Computed values

Calculations on ScIr3B (Pm-3m) (compare: mixture) with RPBE yield an electronic band gap from the Hammer–Hansen–Nørskov (RPBE) functional of 0.00 eV.
With DFT (r2SCAN), we obtain for ScOI (P4/nmm) a DOS effective mass of electrons m<sub>de</sub> of 5.87 m0, a lightest principal electron mass of 2.05 m0, a maximum directional electron effective mass of 2.62 m0, a vertical energy gap from the conduction band edge to the next band up of 0.09 eV, a DOS effective mass m<sub>d</sub>* for holes of 3.60 m0 and a smallest principal effective mass of holes of 0.40 m0.
With DFT (r2SCAN), we obtain for Li<sub>2</sub>IrPt (Imm2) an average volume per atom of 13.4 Å³ per atom.
With hybrid DFT (HSE06), we obtain for NaTlHPO<sub>3</sub> (C2) a computed bandgap of 5.16 eV.